Computed values

CdZn<sub>3</sub>Se<sub>2</sub>Te<sub>2</sub>(11-20) surface (space group No. 156), d<sub>slab</sub> = 8.4 Å by rMS-RPBEl (remark: doubtful: it includes the strain energy of another functional's geometry) → surface formation energy 0.05 J m⁻²